Within DFT-r2SCAN, monolayer NbOCl2 (NbOI2 type) (at +4% strain along the metal-oxygen chain axis with the other axis held, relaxed from a polar start) (remark: not checked against measurements) is found to have a valence-band maximum (VBM) vs. vacuum above the slab of -6.220 eV and a CBM energy referenced to the top-surface vacuum level of -4.743 eV. Within RPBE ΔSCF on r2SCAN+rVV10 geometries, an N atom (bonded to 2 C and Si) of intact adsorbed trimethyl(pyrrolidino)silane on O(2×2)/Ru(0001) surface with hcp-site O at 1/4 ML coverage (adsorbate coverage of 0.99 per nm²) (remark: not checked against measurements) is found to have a core-level N 1s binding-energy shift (relative to N bonded to 2 C and Si in gaseous SiMe3(NC4H8), after adding the adsorbate-free surface's work function) of -0.19 eV. The reaction Ru(tmm)(CO)3 → Ru(tmm)(CO)2* + CO* (Ru(tmm)(CO)3 = tricarbonyl(trimethylenemethane)ruthenium) at a full inhibitor layer of butyltrihydroxysilane (bound by Si(nBu)(OH)3 → SiC4H11O3* + ½ H2; 5.6 per nm²) on clean (100)-oriented TiN surface (lateral cell area 1.78 nm², under 10 Pa of gas) was studied in transition-state theory on optB88-vdW//r2SCAN+rVV10 (remark: not checked against measurements; a surface atom is drawn up, over an unknown barrier; from a constrained structure, not a true saddle; its electronic state is in doubt; the final products' energy is unknown; with estimated vibrations), where its log10(r_net / s⁻¹) per site at 150 °C, competing reactions neglected equals -116.8, its log10(r_net / s⁻¹) per site at 250 °C, competing reactions neglected equals -94.9 and its log10(r_net / s⁻¹) per site at 350 °C, competing reactions neglected equals -80.0. Within DFT-HSE06, an O monovacancy neighboring a C substitutional on O (VO–CO) in corundum (alumina) (charge +1, spin 1/2, about C1 symmetry, nucleus: O with 4 Al at 1.86 to 1.99 Å, 2.67 Å from the atom with the most spin) is found to have a smallest-magnitude principal value of the ¹⁷O hyperfine tensor of -20.0 MHz, a ¹⁷O principal hyperfine coupling constant (middle by magnitude) of -20.2 MHz, a largest-magnitude principal value of the ¹⁷O hyperfine tensor of -36.1 MHz and a core contribution to the ¹⁷O Fermi contact term of 3.75 MHz. Within RPBE-D3//r2SCAN+rVV10, octafluorocyclobutane adsorbed on β-Si3N4(0001) with 6.0 OH and 6.0 NH per nm² (molecular adsorption, coverage 0.67 nm⁻²) (remark: not checked against measurements; the surface is metastable, as it has a lower form) is found to have an E_slab+ads − E_slab − E_ads,free of -0.26 eV. Within harmonic transition-state theory on rev-vdW-DF2, the reaction AlH(CH3)2Cl* + RhCl2* → Al(CH3)2Cl* + RhHCl2* on Al/Rh-terminated RhAl(110) (remark: this method missed its lab check on barriers; close to its periodic image, so may depend on the cell's size; only an estimate, as no saddle converged; further bonds break past the saddle) is found to have a base-10 logarithm of the per-site reverse rate constant in s⁻¹ at 300 °C and unit coverages of 9.5. A F substitutional on O neighboring a F substitutional on O (FO–FO) in monoclinic hafnium oxide (charge -1, spin 1/2, on the O site with 3 Hf at a mean 2.08 Å and the O site with 3 Hf at a mean 2.08 Å, about C1 symmetry, nucleus: O with 4 Hf at 2.13 to 2.19 Å, 2.18 Å from the atom with the most spin) was studied in r2SCAN on HSE06 geometries (remark: in a test radical the isotropic part was over 25% off the all-electron value), where its isotropic hyperfine parameter a for ¹⁷O equals -11.7 MHz and its axial component of the ¹⁷O hyperfine tensor, (A∥ − A_iso)/2 equals -5.93 MHz. rutile TiO2 with 4 Si for Ti in 8 formula units (one quasi-random cell, stress-free, space group Cm, the ideal rutile cell's axes a ≤ b) was studied in r2SCAN+rVV10 (remark: not checked against measurements; undoped rutile TiO2 comes out much too soft; includes local shifts around the defects), where its average Ti polar off-centering along a equals 0.050 Å, its average polar displacement of Ti along b equals 0.050 Å and its mean polar off-centring of titanium along the c axis equals 0.003 Å. Within ωB97M-V/SMD//B3LYP-D4 with 12 explicit outer waters, the water-solvated [CoCl(OH)(H2O)3] complex (trigonal bipyramidal, quartet) is found to have a net intrinsic atomic orbital charge of the outer-sphere water molecules of 0.01 e. Within ωB97M-V//ωB97X-D3(BJ), the gas-phase dissociation GeMe2(NH2)⁻ → GeMe2⁻ + NH2 (remark: not checked against measurements) is found to have a ΔE_diss(0 K) of 3.25 eV. Within RPBE//r2SCAN+rVV10, the etch step HCl(g) → Cl (on 1 Ta) + H (on 1 C) (HCl breaking its H-Cl bond) on bare TaC(100) (1.29 nm² cell) (remark: not checked against measurements) is found to have a reaction energy from the separated reactants to the product of -0.77 eV. Within HSE06 (partly with r2SCAN force constants) + T-matrix and Boltzmann transport, Ti on C's site in 4H-SiC (space group P63mc) (4H polytype, hexagonal (h) C site, charge +2, Ti relaxed off the site, like an interstitial beside a vacancy, no free-carrier scattering, 1e20 defects/cm³, averaged over directions) (remark: the same calculation in r2SCAN missed its lab check on dopants that give free carriers; from a small supercell, whose images affect the defect strongly) is found to have a lattice thermal conductivity κL at 300 K in the mass-only approximation for defect scattering of 284 W m⁻¹ K⁻¹. Within transition-state theory on RPBE with r2SCAN+rVV10's prefactor, an individual Cu ad-atom on Cu(111) whose topmost layer has one in four atoms replaced by In (remark: not checked against measurements; the added element's arrangement is assumed) is found to have a k_hop per path along the easiest direction (T = 25 °C) of 560000 s⁻¹, a k_hop per path along the easiest direction (T = 100 °C) of 1.2e+07 s⁻¹, a k_hop per path along the easiest direction (T = 250 °C) of 4.3e+08 s⁻¹ and a k_hop per path along the easiest direction (T = 400 °C) of 3.1e+09 s⁻¹. Within PBE0-D3(BJ)/SMD//B3LYP-D4, the aqueous reaction HF + Si(OH)3(OSi(OH)2(NHSiH3)) → SiH3(NH2) + Si(OH)3(OSiF(OH)2) (non-ionized species at 1 mol·L⁻¹ in pure water, solvent not modeled explicitly) (remark: checked against only a few measurements; the continuum hydrates HF too weakly) is found to have a change in Gibbs energy on reaction at 25 °C of -64.0 kJ/mol. Within scalar-relativistic r2SCAN, an isolated pair of neutral Li and C atoms (lowest electronic state found, relative to the separate atoms) (remark: not checked against measurements) is found to have a V(r = 0.6 Å) of 36.05 eV, a V(r = 0.7 Å) of 23.15 eV, a V(r = 0.8 Å) of 15.69 eV, a V(r = 0.9 Å) of 10.79 eV, a V(r = 1 Å) of 7.270 eV and a V(r = 1.1 Å) of 4.694 eV. A Mo substitutional on Co (MoCo) in CaF2-type cobalt disilicide was studied in DFT-PBEsol (remark: not checked against measurements), where its algebraically smallest eigenvalue of Pij, the elastic dipole tensor (positive if the crystal expands) equals 3.1 eV, its middle principal value of the elastic dipole tensor Pij (positive = expands the crystal) equals 16.1 eV and its elastic dipole tensor, max. principal value (> 0 for expansion) equals 16.1 eV. Within DFT-r2SCAN, interstitial O in a non-crystalline In-Ga-Zn mixed oxide (In:Ga:Zn = 3:2:1 by moles of metal) (at a site where it rests at charge 0 as a peroxide ion, with O bonded to In at 2.15 Å, Zn at 2.17 Å, In at 2.55 Å, and O bonded to Ga at 1.88 Å, Zn at 2.19 Å) (remark: a learned potential made the glass; not checked against measurements, and a related check on crystals missed; one site in one model) is found to have a (0/2−) transition level above the valence band of 0.65 eV. Within rev-vdW-DF2, solid Al2(tmeda)(Me)6 (molecular solid, P21/c, 2 f.u. per primitive cell) (remark: this method missed its lab check on differences between like compounds) is found to have a zero-point energy contribution to the sublimation enthalpy of -6.0 kJ/mol. Within ωB97M-V//r2SCAN+rVV10, MeNHNH2 adsorbed on α-cristobalite SiO2(101) with 4.9 single silanols per nm² (coverage 0.61 per nm², intact) (remark: the same calculation in r2SCAN+rVV10 missed its lab check) is found to have an E_slab+ads − E_slab − E_ads,free of -0.91 eV. Within DFT-r2SCAN, Al substituting for Ru at the metastable form of the coincidence interface of RuAl(110) with O-terminated α-quartz SiO2(0001) (substituting for Ru 2.6 Å from the interface plane, one antisite atom per 1.26 nm², matched at 10:6 surface cells, rotated by 0°, SiO2 strained by 1.1% and -1%) (remark: not checked against measurements; an idealized interface, with no sites tried inside the SiO2; the partner has distorted; the clean interface may be only metastable; may not be fully relaxed; the host has moments that may be an artifact; the interface was relaxed in a higher electronic state) is found to have a segregation energy relative to a substitutional site in bulk RuAl (negative = favorable segregation) of -2.06 eV. monoclinic P21/c HfO2 co-doped with Y (6.25%) and Nb (6.25%) on the cation sublattice (in-plane cell vectors of the polar phase's (001) plane scaled by +2% biaxial strain, own orientation of lowest energy, one special quasi-random Hf28Y2Nb2O64 cell) was studied in DFT-r2SCAN (remark: not checked against measurements), where its mean static k value at fixed strain equals 18.8, its clamped static ε⊥ with the long axis and the twofold axis in-plane equals 21.5, its tr(ε∞)/3 equals 4.61, its ε_min^S (static, smallest principal value) equals 15.4, its intermediate principal value of the clamped static dielectric tensor equals 19.1 and its maximum principal static dielectric constant, strain-clamped equals 21.7. gaseous CF2Cl (name: chlorodifluoromethyl radical) was studied in ωB97X-D3(BJ), where its vibrational zero-point energy equals 0.286 eV. the decomposition of surface-bound Al(CH3)F to surface-bound AlF and CH3 on aluminum-terminated Al3Ta(110) was studied in rev-vdW-DF2 (remark: the saddle has no imaginary mode on a rigid slab), where its aluminum-carbon distance in the activated complex (bond being broken) equals 4.04 Å and its zero-point energy correction to the forward activation energy equals -0.02 eV. Within DD-r2SCAN, Mg on Ga's site next to interstitial F in wurtzite GaN (space group P63mc) (in its lowest form at each charge) (remark: not checked against measurements) is found to have a V_rel (q = 0) of 12.2 Å³, a slope of the defect formation energy versus biaxial strain in the (001) plane (tensile positive) for charge state 0 of -155 meV/%, a dE_f/dε for uniaxial stress ∥ [100] (ε > 0 in tension, q = 0, min. over orientations) of -58 meV/% and a maximum ∂E_form/∂ε over orientations, uniaxial tension along [100] with lateral relaxation, charge state 0 of -41 meV/%.